Simulation summary

MACE-MPA-0+D3(BJ) (machine-learned potential) predicts that Sr substituting for Y in fergusonite YNbO4 [C2/c] (1 in 8) has a ΔE_sub of 2.9 eV.

DFT (r2SCAN) predicts that a neutral H interstitial in Cs4HBr3 [Cmmm] (32-atom cell) has a total magnetic moment per cell of 1 μB and a highest spin moment of any atom of 0.025 μB.

DFT (r2SCAN) gives a neutral vacancy on the Br sublattice (V_{Br}) (11-fold site) in trigonal barium bromide BaBr2 [P31m, #157] (27 atoms/cell) a total magnetic moment per cell of 1.001 μB and a highest spin moment of any atom of 0.016 μB.

r2SCAN+rVV10 predicts that Cr incorporated on the Mn sublattice (Cr_{Mn}) in rhombohedral palladium bismuth manganese oxide PdBi2MnO6 [R3, #146] (1 of 4 replaced) (remark: not the ground state; doubtful: the cells may be in different spin or electronic states, so their differences needn't come from the stated change) has a ΔE_sub of 0.3 eV.

HSEsol gives a neutral vacancy on the Fe sublattice (V_{Fe}) in monoclinic FeCaO2Cl [C2/m, #12] (30 atoms/cell) (remark: not the ground state) a theoretical largest energy gap near the Fermi level of 0.766 eV, a theoretical E_LUMO − E_HOMO of 0.766 eV, a total magnetic moment per cell of 22 μB and a highest spin moment of any atom of 3.928 μB.

hybrid DFT (HSE06) predicts that a (100)-oriented surface of monoclinic palladium silver fluoride PdAgF4 [C2/m, #12] (3.6 Å thick) (remark: doubtful) has an electron work function of 6.8 eV.

r2SCAN+SOC gives a neutral Cu vacancy (10-fold site) in Ba2Cu3BiO6 [P4/mmm] (48-atom cell) a mean density of states in a window of roughly ±0.4 eV centred on E_F of 0.494 states/eV per atom.

vdW-DF2 gives a (010)-oriented surface of orthorhombic Ca2PdCuAl4 intermetallic [Amm2, #38] (4.2 Å thick) (remark: doubtful: it includes the strain energy of another functional's geometry) a surface energy σ of 0.9 J m⁻².

DFT (PBEsol) predicts that C substituting for N (site 2 of 3) in Mg3CrN4 [Pmn21] (1 in 16) has a ΔE_sub of 4.2 eV.

DFT (r2SCAN) predicts that a (110)-oriented surface of tetragonal RuCoCu2 intermetallic [P4/mmm, #123] (7.1 Å thick) has a total magnetic moment per atom of 1.0 μB/atom.

rMS-RPBEl predicts that 4Hb-TaS2 [P63/mmc] has a mean density of states in a window of roughly ±0.4 eV centred on E_F of 0.511 states/eV per atom.

HISS gives a (110) film of SrCaAuAg (about 8 Å thick, with Cu for the outermost Ag) (remark: doubtful) an electron work function of 2.6 eV.